DFT results

| Formula | Symmetry | Case | Functional | Remark | Result |
|---|---|---|---|---|---|
| wurtzite AlN with Y on 33.3% of the cation sites | - | stress-free, one quasi-random Al32Y16N48 cell | HSE06 on r²SCAN+rVV10 geometries | this method missed its lab check | theoretical band gap (counting any defect levels) 3.91 eV |
| low-density non-crystalline InGaZnO$_{4}$ (mass density 5.53 g/cm³) | - | In atom (bonded to 5 O; to 6 O without the defect; 2.61 Å from the defect) at an O vacancy (charge 0; the missing O was bonded to 2 In, 1 Ga and 1 Zn; nearest metals Zn at 1.5 Å, Ga at 1.6 Å, In at 2.3 Å, In at 2.6 Å and Zn at 3.8 Å) | r2SCAN meta-GGA | such values missed their lab check, which had only other elements; a learned potential made the glass | ¹¹⁵In quadrupole coupling C_Q (eQV_zz/h) -199 MHz; quadrupole asymmetry parameter η 0.39 |
| the gas-phase dissociative ionization e⁻ + Si(OH)2(OEt)2 → Si(OH)2(OEt)⁺ + OEt + 2 e⁻ | - | - | ωB97M-V//ωB97X-D3(BJ) | not checked against measurements; a structure keeps a stray imaginary mode | thermochemical onset at 0 K 11.56 eV |
| SiO2 on Si(110) | - | Si dangling bond (backed by three Si, a centre of the Pb family) near the interface, 0.9 Å into the Si from interface 1, total charge 0, reaction: Si• + HF → Si-F + H | HSE06 hybrid DFT | one path at one site in one model; the released atom ends up bonded, not free; not checked against measurements | E$_{IS}$ − E(DB⁰) − E(HF, gas) 0.12 eV; E$_{TS}$ − E(DB⁰) − E(HF, gas) 1.19 eV; final-state energy relative to the isolated neutral dangling bond and gas-phase HF 0.00 eV; reaction energy from isolated reactants to isolated products 0.33 eV |
| titanium disilicide | No. 70 | migration of the nitrogen interstitial | r2SCAN meta-GGA | not checked against measurements | migration barrier for 3D diffusion without ZPE correction 1.03 eV; migration energy for three-dimensional diffusion including zero-point energy 0.99 eV |
| beta-silicon nitride | - | antimony on the nitrogen site, charge 0, on the N site with 3 Si at 1.73 to 1.74 Å, atom: Si with 3 N at 1.73 to 1.76 Å and 1 Sb at 2.38 Å, 1.9 Å from the defect | r²SCAN ΔSCF | such values missed their lab check; the frozen core may make Si's shifts 10 to 20% too large | change in silicon 2p binding energy from its perfect-crystal value -0.96 eV; initial-state term of ΔE$_{B}$(Si 2p) (defective minus perfect crystal) -0.45 eV; final-state term of the Si 2p CLS (referenced to the defect-free bulk) -0.51 eV |
| (101) surface of α-cristobalite SiO$_{2}$ with 4.9 Q³ silanols/nm² | - | band of the antisymmetric C-H stretch of CH3 bonded to C (the higher in wavenumber of 2 such; 2 modes per cell) at the reacting site after the step O-H* + Hf(MeCp)2Me(OMe) → O-Hf(MeCp)2(OMe)* + CH4, A$_{cell}$ = 1.6 nm² | rev-vdW-DF2 | the product may have lower forms | bond length averaged over the stretching bonds 1.099 Å |
| Al$_{2}$O$_{3}$(0001) (α phase, clean surface) | - | Si atom (bonded to 3 O of the surface) of reacted SiF2 (split into Si (on O) and 2 × F (on Al)), areal coverage of 0.73 per square nanometer | r²SCAN ΔSCF on r²SCAN+rVV10 geometries | its lab check passed, but had no case like this; other products may be lower | Si 2p3/2 XPS binding energy referred to the vacuum level of the surface before adsorption and calibrated to a single measured peak 106.46 eV |
| AlN(0001) with 75% F coverage relative to the top-layer Al sites | - | surface F atom (bonded to Al, and to Hf of the adsorbate; 0.2 Å below the adsorbate-free surface's top heavy atom; one of 2 alike) beside intact adsorbed HfCl4, areal coverage of 1.00 per square nanometer | r²SCAN on r²SCAN+rVV10 geometries | the slab has an unscreened polarization field; a bond of the surface opens | F Bader charge (ground state) -0.84 e; final-state Bader charge of F, including the core-hole charge -0.06 e; range of initial-state F 1s core-level shifts among like atoms (max − min) 0.05 eV |
| gaseous GeMe3(O2CH) | - | name: (formato)trimethylgermane | binary-encounter-Bethe (BEB) theory on Hartree-Fock orbitals with an ωB97M-V threshold | not checked against measurements | σ$_{ion}$ (total, electron impact, 100 eV) 15.7 Å²; σ$_{ion}$ (total, electron impact, 200 eV) 12.7 Å²; σ$_{ion}$ (total, electron impact, 500 eV) 7.58 Å²; σ$_{ion}$ (total, electron impact, 1000 eV) 4.62 Å² |
| Ga$_{2}$O$_{3}$ in the amorphous state | - | Ga atom (bonded to 4 O; to 5 O without the defect; 3.89 Å from the defect) at interstitial H (charge -1; as H on metal; nearest metals Ga at 1.6 Å, Ga at 2.3 Å, Ga at 2.6 Å, Ga at 2.7 Å and Ga at 3.1 Å) | r2SCAN meta-GGA | such values missed their lab check; a learned potential made the glass; usually not the lowest form at this charge; includes a lasting rearrangement of the glass | ⁷¹Ga NMR quadrupolar coupling parameter C_Q -17.0 MHz; quadrupole asymmetry parameter η 0.31 |
| gas-phase dissociation Zr(NEtMe)4 → Zr(NEtMe)3 + NEtMe | - | - | B2GP-PLYP-D3(BJ)//ωB97X-D3(BJ) | not checked against measurements | 0 K bond dissociation energy 3.94 eV |